Computed values

r2SCAN predicts that InAuMgCa [C2/m, No. 12] has an imaginary part of the dielectric constant due to interband transitions at 0.5 eV of 62, an imaginary part of the dielectric constant due to interband transitions at 0.75 eV of 43, an imaginary part of the dielectric constant due to interband transitions at 1 eV of 37, an imaginary part of the dielectric constant due to interband transitions at 1.25 eV of 25, an imaginary part of the dielectric constant due to interband transitions at 1.5 eV of 22 and an imaginary part of the dielectric constant due to interband transitions at 2 eV of 20. r2SCAN+U predicts that MoVNbO6 [C2/c, No. 15] has a first-order pressure coefficient of the electronic gap of -8.4 meV/GPa, a calculated dE_g/d ln V of 1.83 eV, a calculated derivative of the smallest direct gap with respect to ln V of 1.56 eV, a log-log slope of magnetic moment versus volume of 0.28 and an incompressibility K of 217 GPa. r2SCAN gives Cs2BaCd2O4 [C2/m] a density-of-states mass of conduction electrons of 0.45 m_e, an effective conduction band density of states (300 K) of 7.5e+18 per cm³, an energy distance from the lowest conduction band to the next of 1.96 eV, a hole effective mass of 3.3 m_e, a DOS effective mass m*_DOS (holes) of 7.6 m_e and an effective DOS Nv (T = 300 K) of 5.3e+20 per cm³. r2SCAN predicts that V10Ge6B [P-31m] has a N(EF) of 0.63 per eV per atom. HSE06 gives LaTi4P6O24 [P1, No. 1] a calculated VBM–CBM gap of 1.4 eV. r2SCAN gives the 189Os Mössbauer spectrum of OsP3O9 [P-1] an average isomer shift relative to a ¹⁸⁹Ir source of 2.59 mm/s. r2SCAN+rVV10 gives SnY8Sb5 [I-4, No. 82] a total magnetic moment per atom of 0.3 Bohr magnetons per atom. r2SCAN+U+rVV10 predicts that In2MnZnBr6 [P1, No. 1] has a ⟨q_Bader⟩(Zn) of 1.02 e, a ⟨q_Bader⟩(Mn) of 1.29 e, a ⟨q_Bader⟩(In) of 0.73 e and a ⟨q_Bader⟩(Br) of -0.63 e. r2SCAN predicts that ZnSnF4 [C2/c] has a ⟨q_Bader⟩(Zn) of 1.50 e, a ⟨q_Bader⟩(Sn) of 1.65 e and a ⟨q_Bader⟩(F) of -0.79 e. r2SCAN predicts that YCuPO [P4/nmm] has a dip position in the reflection spectrum of 710 nm and a minimum reflectance of the dip of 11 %. r2SCAN gives WFeB [Pnma] a calculated VBM–CBM gap of 0.0 eV. r2SCAN predicts that IrYAsO [P4/nmm, No. 129] has a color coordinate L* of 66, a CIELAB a* (+ red, − green) of -5, a CIELAB b* of -4 and a colour coordinate C* (CIELAB) of 7. r2SCAN+rVV10 gives KBi2Cl8 [Cmmm] a dip position in the reflection spectrum of 650 nm and a minimum reflectance of the dip of 10 %. r2SCAN gives Al3PdSc4 [P4/mmm, No. 123] a calculated VBM–CBM gap of 0.0 eV. r2SCAN gives CuNa2Cs3F9 [P-3m1, No. 164] a magnetisation μ0M of 0.12 T and a spin polarization P at the Fermi energy of 12 %. r2SCAN gives AgIr3Sr2Sb4 [P-4m2, No. 115] an unscreened plasma frequency of 3.97 eV, a root mean square (RMS) electron velocity on the Fermi surface of 5.45 ×10⁵ m/s, a ρλ of 17.6 ×10⁻¹⁶ Ω m², a minimum plasma energy ħω_p of 2.51 eV, a plasma frequency along the direction where it is highest of 4.53 eV and an electrical resistivity times electron mean free path (ρ·λ) for transport along the best axis of 13.6 ×10⁻¹⁶ Ω m².